Calculated properties

Calculations on YPt₂Sn (#194) (r2SCAN structure) with LAK yield a product ρλ of resistivity and mean free path (constant mean free path, along a) of 12.2 ×10⁻¹⁶ Ω m², a product ρλ of resistivity and mean free path (constant mean free path, along c) of 27.9 ×10⁻¹⁶ Ω m² and a product ρλ of resistivity and mean free path (constant mean free path, from the conductivity's mean over directions) of 15.0 ×10⁻¹⁶ Ω m².
With RPBE//rev-vdW-DF2, we obtain for the reaction NiCp2* → Ni(cyclo[CCHCHCHCH])(Cp)* + H* on Ni/Si-terminated NiSi(111) precovered with 1.9 (Cp) per nm² (1.54 nm² cell) an activation barrier from the adsorbed reactant of 1.21 eV and an energy of the transition state less that on the clean surface, both relative to the gas of 0.63 eV.
With RPBE on r2SCAN+rVV10 geometries, we obtain for a shorted capacitor of wurtzite Al0.67Sc0.33N (0001) between Mo(110) electrodes (8 cation planes thick, ordered alloy with zigzag chains of the rarer cation, bcc Mo strained to fit the film, abrupt single-domain model, with 1 N added for each outermost cation at its top interface, polarized away from the top interface) (remark: not checked against measurements; an electrode reconstructed) a shift of the top interface's electron barrier from the stoichiometric interface's of 1.00 eV.
With DFT-r2SCAN, we obtain for arsenic-site bismuth (BiAs) in CuAu-ordered GaAlAs₂ (an ordered alloy) a Bader charge of the Bi atom (defect charge 0) of -1.08 e.
Calculations on the gas-phase dissociation SeH(NCO) → Se(NCO) + H with r2SCAN-D4//ωB97X-D3(BJ) (remark: not checked against measurements) yield a bond dissociation energy at 0 K of 2.92 eV.
Calculations on Y_Ru at a basal <a>-type edge dislocation in Ru (ruthenium metal) (#194) (Burgers vector 1/3⟨11-20⟩, line along ⟨1-100⟩, glide plane (0001), one defect per 9.3 Å of line) with RPBE on PBEsol geometries (remark: the same calculation in r2SCAN missed its lab check in other metals) yield a binding energy to the dislocation (positive if they attract) of 3.02 eV.
Calculations on wurtzite GaN with Sc on 25% of the cation sites, with the dopants confined to every second basal plane (stress-free, Ga36Sc12N48 cell, single domain) with DFT (LDA) (remark: the same calculation in r2SCAN+rVV10 missed its lab check) yield a piezoelectric constant d33 of 6.5 pm/V, a piezoelectric constant d31 of -2.8 pm/V, a piezoelectric constant d15 of -4.6 pm/V and a piezoelectric constant d33,f of a clamped film (along c) of 4.17 pm/V.
Calculations on the gas-phase reaction Nb(CH3)3Cl2 → Nb(CH3)Cl2 + C2H6 with r2SCAN-D4//PBE0-D3(BJ) (remark: not checked against measurements) yield a reaction enthalpy at 298 K of 96.0 kJ/mol.
Calculations on the recoil ejection of Al from the surface of bare α-Al2O3(0001) (kick along the outward normal to the Al atom, which has 6 Al-O bonds to the surface and lies 1.01 Å below the highest atom, 1.37 nm² cell at 0 K) with HSE06 on r2SCAN geometries (remark: not checked against measurements) yield a frozen-atom removal energy (to take neutral Al far away with every atom frozen) of 17.15 eV.
Calculations on gaseous OsMe3 (name: trimethylosmium) with PBE0-D3(BJ)//ωB97X-D3(BJ) (remark: not checked against measurements) yield a vertical ionization energy of 7.15 eV, an adiabatic ionization energy of 7.06 eV, a vertical electron affinity of 0.61 eV, an adiabatic electron affinity of 0.69 eV and an anion vertical detachment energy of 0.67 eV.
Calculations on the gas-phase dissociative electron attachment e⁻ + GeMe(OH)2 → GeMe(OH)⁻ + OH with ωB97M-V//ωB97X-D3(BJ) (remark: not checked against measurements) yield a thermochemical threshold energy at 0 K of 2.44 eV.
Calculations on F(ads) on Mo(110) predosed with O to 6.2 atoms per nm² (1.12 nm² cell) with optB88-vdW//rev-vdW-DF2 (remark: the same calculation in rev-vdW-DF2 missed its lab check on clean surfaces) yield an adsorption energy (negative if bound) of -5.16 eV and a change in adsorption energy from the clean surface (positive if weaker) of 0.02 eV.